UNi2P2 (I4/mmm), no spin
functional: r²SCAN
ρ: 10.07 g/cm³
E_coh per atom: 5.08 eV atom⁻¹
density of states at the Fermi energy: 1.337 per eV per atom